DFT (PBEsol) run on Mn2FeGe3 (No. 65) finished: resistivity at room temperature with current parallel to a = 40 μΩ-cm, ρb(300 K) = 52 μΩ-cm, resistivity parallel to c at room temperature = 5.0 μΩ-cm
r2SCAN meta-GGA run on SrMgGe (Pnma), at 300 K finished: third-order force as a percentage of the second-order force for classical thermal displacements = 18, 100 × τ_4ph⁻¹/τ_total⁻¹ for heat-carrying modes = 7, percentage of lattice thermal conductivity from wave-like tunnelling = 5
r2SCAN meta-GGA run on CsNa2Be6(BO3)5 (No. 5) finished: average frequency weighted by the Cs partial VDOS = 48 cm^-1, average frequency weighted by the Na partial VDOS = 177 cm^-1, average frequency weighted by the Be partial VDOS = 696 cm^-1, average frequency weighted by the B partial VDOS = 926 cm^-1, average frequency weighted by the O partial VDOS = 541 cm^-1
HSE06 with spin–orbit coupling run on InTe (No. 166), electrons in the conduction band finished: (PF/τ)_max (300 K) = 8.4 ×10¹⁰ W/(m K² s), (PF/τ)_max (600 K) = 23 ×10¹⁰ W/(m K² s), (PF/τ)_max (900 K) = 40 ×10¹⁰ W/(m K² s)